DFT results

We ran r²SCAN0 on Ca2Zr3O8 (space group C2/m) and found that its ε_s is 14.6.